Calculated properties

α-Al2O3 (R-3c, no. 167), As substituting for O (AsO), charge +5, As relaxed off the site, like an interstitial beside a vacancy, no free-carrier scattering, 1e20 defects/cm³, averaged over directions; r²SCAN + T-matrix and Boltzmann transport (remark: this method missed its lab check on dopants that give free carriers; the defect's scattering is probably a little low); phonon thermal conductivity at room temperature with defect-induced force-constant changes but no mass difference: 23.5 W m⁻¹ K⁻¹
cubic GaP, Mo substituting for Ga (MoGa), charge -1, no free-carrier scattering; PBEsol (partly with r²SCAN force constants) + T-matrix and Boltzmann transport (remark: the same calculation in r2SCAN missed its lab check on dopants that give free carriers; the defect's scattering is probably a little low; from a small supercell, whose images affect the defect strongly); lattice thermal conductivity at room temperature for a defect concentration of 1 × 10¹⁷ cm⁻³: 96.9 W m⁻¹ K⁻¹; lattice thermal conductivity (LTC) with 1 × 10^18 defects/cm^3 at room temperature: 96.3 W m⁻¹ K⁻¹; lattice heat conductivity for 1 × 10¹⁹ defects per cubic centimeter at room temperature: 91.1 W m⁻¹ K⁻¹; lattice contribution to the thermal conductivity at room temperature with 1 × 10²⁰ defects per cm³: 65.9 W m⁻¹ K⁻¹; lattice thermal conductivity at room temperature for a defect concentration of 1 × 10²¹ cm⁻³: 32.1 W m⁻¹ K⁻¹
wurtzite ZnO (P63mc), interstitial Li, charge +1, no free-carrier scattering, 1e20 defects/cm³, averaged over directions; r²SCAN + T-matrix and Boltzmann transport (remark: this method missed its lab check on dopants that give free carriers; the defect's scattering is probably a little low); κ_L (300 K, massless defect, IFC perturbation only): 37.1 W m⁻¹ K⁻¹
β-Si3N4 (P63/m), In on Si's site, charge -1, no free-carrier scattering, averaged over directions; HSE06 (partly with r²SCAN force constants) + T-matrix and Boltzmann transport (remark: the same calculation in r2SCAN missed its lab check on dopants that give free carriers; the defect's scattering is probably a little low; may not be converged in the phonon mesh; this method makes the pure crystal's conductivity far too high); lattice thermal conductivity at room temperature for a defect concentration of 1 × 10¹⁷ cm⁻³: 203 W m⁻¹ K⁻¹; lattice thermal conductivity (LTC) with 1 × 10^18 defects/cm^3 at room temperature: 192 W m⁻¹ K⁻¹; lattice heat conductivity for 1 × 10¹⁹ defects per cubic centimeter at room temperature: 143 W m⁻¹ K⁻¹; lattice contribution to the thermal conductivity at room temperature with 1 × 10²⁰ defects per cm³: 63.4 W m⁻¹ K⁻¹
MgO (Fm-3m), H on O's site, charge +1, no free-carrier scattering, 1e20 defects/cm³; r²SCAN + T-matrix and Boltzmann transport (remark: this method missed its lab check on dopants that give free carriers); lattice thermal conductivity κ_L at room temperature in the mass-only approximation for defect scattering: 53.1 W m⁻¹ K⁻¹
rutile GeO2 (P4_2/mnm, no. 136), Si substituting for Ge (SiGe), neutral, 1e20 defects/cm³; r²SCAN + T-matrix and Boltzmann transport (remark: this method missed its lab check); lattice thermal conductivity perpendicular to the c axis at room temperature: 41.9 W m⁻¹ K⁻¹; lattice contribution to the thermal conductivity in the c direction at room temperature: 65.0 W m⁻¹ K⁻¹
diamond cubic Si, substitutional Ru atom (RuSi), neutral; r²SCAN + T-matrix and Boltzmann transport (remark: this method missed its lab check); lattice thermal conductivity at room temperature for a defect concentration of 1 × 10¹⁷ cm⁻³: 164 W m⁻¹ K⁻¹; lattice thermal conductivity (LTC) with 1 × 10^18 defects/cm^3 at room temperature: 160 W m⁻¹ K⁻¹; lattice heat conductivity for 1 × 10¹⁹ defects per cubic centimeter at room temperature: 137 W m⁻¹ K⁻¹; lattice contribution to the thermal conductivity at room temperature with 1 × 10²⁰ defects per cm³: 80.0 W m⁻¹ K⁻¹; lattice thermal conductivity at room temperature for a defect concentration of 1 × 10²¹ cm⁻³: 28.6 W m⁻¹ K⁻¹
zinc-blende SiC, Fe interstitial (Fe_i), neutral, 2 unpaired electrons; PBEsol (partly with r²SCAN force constants) + T-matrix and Boltzmann transport (remark: the same calculation in r2SCAN missed its lab check; leaves out scattering by the defect's spin or reorientation; may not be converged in the phonon mesh; from a small supercell, whose images affect the defect strongly; the force constants are rough); lattice thermal conductivity at room temperature for a defect concentration of 1 × 10¹⁷ cm⁻³: 481 W m⁻¹ K⁻¹; lattice thermal conductivity (LTC) with 1 × 10^18 defects/cm^3 at room temperature: 462 W m⁻¹ K⁻¹; lattice heat conductivity for 1 × 10¹⁹ defects per cubic centimeter at room temperature: 365 W m⁻¹ K⁻¹; lattice contribution to the thermal conductivity at room temperature with 1 × 10²⁰ defects per cm³: 191 W m⁻¹ K⁻¹
zinc-blende Ge0.5Si0.5 (F-43m, no. 216), Ru substituting for Ge (RuGe), ordered model, neutral, 1e20 defects/cm³; PBEsol (partly with r²SCAN force constants) + T-matrix and Boltzmann transport (remark: the same calculation in r2SCAN missed its lab check; from a small supercell, whose images affect the defect strongly; the real, disordered material conducts heat much less well); lattice thermal conductivity κ_L at room temperature in the mass-only approximation for defect scattering: 90.0 W m⁻¹ K⁻¹; phonon thermal conductivity at room temperature with defect-induced force-constant changes but no mass difference: 77.2 W m⁻¹ K⁻¹
wurtzite GaN (P63mc), Au on Ga's site, charge +1, 3 unpaired electrons, no free-carrier scattering, 1e20 defects/cm³, averaged over directions; PBEsol (partly with r²SCAN force constants) + T-matrix and Boltzmann transport (remark: the same calculation in r2SCAN missed its lab check on dopants that give free carriers; leaves out scattering by the defect's spin or reorientation; from a small supercell, whose images affect the defect strongly); lattice thermal conductivity κ_L at room temperature in the mass-only approximation for defect scattering: 105 W m⁻¹ K⁻¹
c-BAs, B vacancy, charge -3, no free-carrier scattering; PBEsol (partly with r²SCAN force constants) + T-matrix and Boltzmann transport (remark: the same calculation in r2SCAN missed its lab check on dopants that give free carriers; from a small supercell, whose images affect the defect strongly; a lower structure may have been missed; this charge state may not be the stable one); lattice thermal conductivity at room temperature for a defect concentration of 1 × 10¹⁷ cm⁻³: 1220 W m⁻¹ K⁻¹; lattice thermal conductivity (LTC) with 1 × 10^18 defects/cm^3 at room temperature: 965 W m⁻¹ K⁻¹; lattice heat conductivity for 1 × 10¹⁹ defects per cubic centimeter at room temperature: 381 W m⁻¹ K⁻¹; lattice contribution to the thermal conductivity at room temperature with 1 × 10²⁰ defects per cm³: 111 W m⁻¹ K⁻¹; lattice thermal conductivity at room temperature for a defect concentration of 1 × 10²¹ cm⁻³: 39.8 W m⁻¹ K⁻¹
wurtzite BeO, Sb substituting for Be (SbBe), charge +1, no free-carrier scattering, averaged over directions; HSE06 (partly with r²SCAN force constants) + T-matrix and Boltzmann transport (remark: the same calculation in r2SCAN missed its lab check on dopants that give free carriers; the defect's scattering is probably a little low); lattice thermal conductivity at room temperature for a defect concentration of 1 × 10¹⁷ cm⁻³: 381 W m⁻¹ K⁻¹; lattice thermal conductivity (LTC) with 1 × 10^18 defects/cm^3 at room temperature: 370 W m⁻¹ K⁻¹; lattice heat conductivity for 1 × 10¹⁹ defects per cubic centimeter at room temperature: 297 W m⁻¹ K⁻¹; lattice contribution to the thermal conductivity at room temperature with 1 × 10²⁰ defects per cm³: 115 W m⁻¹ K⁻¹; lattice thermal conductivity at room temperature for a defect concentration of 1 × 10²¹ cm⁻³: 20.6 W m⁻¹ K⁻¹
c-In2O3, Sb substituting for In (SbIn), S6-symmetric In site, charge +2, no free-carrier scattering; PBEsol (partly with r²SCAN force constants) + T-matrix and Boltzmann transport (remark: the same calculation in r2SCAN missed its lab check on dopants that give free carriers; the defect's scattering is probably a little low); lattice thermal conductivity at room temperature for a defect concentration of 1 × 10¹⁷ cm⁻³: 12.8 W m⁻¹ K⁻¹; lattice thermal conductivity (LTC) with 1 × 10^18 defects/cm^3 at room temperature: 12.8 W m⁻¹ K⁻¹; lattice heat conductivity for 1 × 10¹⁹ defects per cubic centimeter at room temperature: 12.7 W m⁻¹ K⁻¹; lattice contribution to the thermal conductivity at room temperature with 1 × 10²⁰ defects per cm³: 12.2 W m⁻¹ K⁻¹; lattice thermal conductivity at room temperature for a defect concentration of 1 × 10²¹ cm⁻³: 9.77 W m⁻¹ K⁻¹
zinc-blende BP, In substituting for B (InB), neutral; r²SCAN + T-matrix and Boltzmann transport (remark: this method missed its lab check); lattice thermal conductivity at room temperature for a defect concentration of 1 × 10¹⁷ cm⁻³: 465 W m⁻¹ K⁻¹; lattice thermal conductivity (LTC) with 1 × 10^18 defects/cm^3 at room temperature: 429 W m⁻¹ K⁻¹; lattice heat conductivity for 1 × 10¹⁹ defects per cubic centimeter at room temperature: 316 W m⁻¹ K⁻¹; lattice contribution to the thermal conductivity at room temperature with 1 × 10²⁰ defects per cm³: 135 W m⁻¹ K⁻¹
cubic diamond (C), Ni interstitial (Ni_i), neutral; PBEsol (partly with r²SCAN force constants) + T-matrix and Boltzmann transport (remark: the same calculation in r2SCAN missed its lab check; from a small supercell, whose images affect the defect strongly); lattice thermal conductivity at room temperature for a defect concentration of 1 × 10¹⁷ cm⁻³: 2280 W m⁻¹ K⁻¹; lattice thermal conductivity (LTC) with 1 × 10^18 defects/cm^3 at room temperature: 2090 W m⁻¹ K⁻¹; lattice heat conductivity for 1 × 10¹⁹ defects per cubic centimeter at room temperature: 1330 W m⁻¹ K⁻¹; lattice contribution to the thermal conductivity at room temperature with 1 × 10²⁰ defects per cm³: 374 W m⁻¹ K⁻¹
zinc-blende AlAs, F substituting for As (FAs), neutral, F relaxed off the site, like an interstitial beside a vacancy, 1e20 defects/cm³; PBEsol (partly with r²SCAN force constants) + T-matrix and Boltzmann transport (remark: the same calculation in r2SCAN missed its lab check); lattice thermal conductivity κ_L at room temperature in the mass-only approximation for defect scattering: 48.7 W m⁻¹ K⁻¹; phonon thermal conductivity at room temperature with defect-induced force-constant changes but no mass difference: 22.1 W m⁻¹ K⁻¹
cubic BN, Ge substituting for B (GeB), charge +1, no free-carrier scattering, 1e20 defects/cm³; r²SCAN + T-matrix and Boltzmann transport (remark: this method missed its lab check on dopants that give free carriers); lattice thermal conductivity κ_L at room temperature in the mass-only approximation for defect scattering: 356 W m⁻¹ K⁻¹
cubic AlP, As substituting for Al (AsAl), neutral; HSE06 (partly with r²SCAN force constants) + T-matrix and Boltzmann transport (remark: the same calculation in r2SCAN missed its lab check; from a small supercell, whose images affect the defect strongly); lattice thermal conductivity at room temperature for a defect concentration of 1 × 10¹⁷ cm⁻³: 105 W m⁻¹ K⁻¹; lattice thermal conductivity (LTC) with 1 × 10^18 defects/cm^3 at room temperature: 98.8 W m⁻¹ K⁻¹; lattice heat conductivity for 1 × 10¹⁹ defects per cubic centimeter at room temperature: 75.8 W m⁻¹ K⁻¹; lattice contribution to the thermal conductivity at room temperature with 1 × 10²⁰ defects per cm³: 36.3 W m⁻¹ K⁻¹; lattice thermal conductivity at room temperature for a defect concentration of 1 × 10²¹ cm⁻³: 11.1 W m⁻¹ K⁻¹
alpha-Ge, C interstitial (C_i), charge +1, 1 unpaired electron, no free-carrier scattering, 1e20 defects/cm³; r²SCAN + T-matrix and Boltzmann transport (remark: this method missed its lab check on dopants that give free carriers; leaves out scattering by the defect's spin or reorientation; rough, as its electronic state depends on the k-points); κ_L (300 K, massless defect, IFC perturbation only): 34.8 W m⁻¹ K⁻¹
wurtzite AlN (P6_3mc, no. 186), H substituting for N (HN), neutral, H relaxed off the site, like an interstitial beside a vacancy, 1e20 defects/cm³; PBEsol (partly with r²SCAN force constants) + T-matrix and Boltzmann transport (remark: the same calculation in r2SCAN missed its lab check); lattice thermal conductivity perpendicular to the c axis at room temperature: 126 W m⁻¹ K⁻¹; lattice contribution to the thermal conductivity in the c direction at room temperature: 125 W m⁻¹ K⁻¹
zinc-blende InP (F-43m), O on P's site, charge +1, no free-carrier scattering, 1e20 defects/cm³; r²SCAN + T-matrix and Boltzmann transport (remark: this method missed its lab check on dopants that give free carriers; the change in the bonds probably reaches beyond the atoms calculated); lattice thermal conductivity κ_L at room temperature in the mass-only approximation for defect scattering: 61.8 W m⁻¹ K⁻¹
cubic Al1 Sb1 (F-43m, no. 216), Cu substituting for Al (CuAl), charge -2, no free-carrier scattering; PBEsol (partly with r²SCAN force constants) + T-matrix and Boltzmann transport (remark: the same calculation in r2SCAN missed its lab check on dopants that give free carriers; the defect's scattering is probably a little low); lattice thermal conductivity at room temperature for a defect concentration of 1 × 10¹⁷ cm⁻³: 40.7 W m⁻¹ K⁻¹; lattice thermal conductivity (LTC) with 1 × 10^18 defects/cm^3 at room temperature: 40.5 W m⁻¹ K⁻¹; lattice heat conductivity for 1 × 10¹⁹ defects per cubic centimeter at room temperature: 38.4 W m⁻¹ K⁻¹; lattice contribution to the thermal conductivity at room temperature with 1 × 10²⁰ defects per cm³: 28.2 W m⁻¹ K⁻¹; lattice thermal conductivity at room temperature for a defect concentration of 1 × 10²¹ cm⁻³: 13.7 W m⁻¹ K⁻¹
zinc-blende GaAs (F-43m, no. 216), Cl substituting for As (ClAs), neutral, Cl relaxed off the site, 1e20 defects/cm³; HSE06 (partly with r²SCAN force constants) + T-matrix and Boltzmann transport (remark: the same calculation in r2SCAN missed its lab check; rough, as an atom is too loosely held to be harmonic); LTC at room temperature with a 20 nm boundary MFP: 4.69 W m⁻¹ K⁻¹; LTC at room temperature with a 100 nm boundary MFP: 7.36 W m⁻¹ K⁻¹; LTC at room temperature with a 1000 nm boundary MFP: 9.52 W m⁻¹ K⁻¹
baddeleyite (ZrO2), O vacancy, threefold O site, charge +2, no free-carrier scattering, averaged over directions; r²SCAN + T-matrix and Boltzmann transport (remark: this method missed its lab check on dopants that give free carriers; the defect's scattering is probably a little low; the host's anharmonic force constants fit less well than usual; a lower structure may have been missed; this charge state may not be the stable one); lattice thermal conductivity at room temperature for a defect concentration of 1 × 10¹⁷ cm⁻³: 10.8 W m⁻¹ K⁻¹; lattice thermal conductivity (LTC) with 1 × 10^18 defects/cm^3 at room temperature: 10.7 W m⁻¹ K⁻¹; lattice heat conductivity for 1 × 10¹⁹ defects per cubic centimeter at room temperature: 10.5 W m⁻¹ K⁻¹; lattice contribution to the thermal conductivity at room temperature with 1 × 10²⁰ defects per cm³: 9.04 W m⁻¹ K⁻¹; lattice thermal conductivity at room temperature for a defect concentration of 1 × 10²¹ cm⁻³: 5.18 W m⁻¹ K⁻¹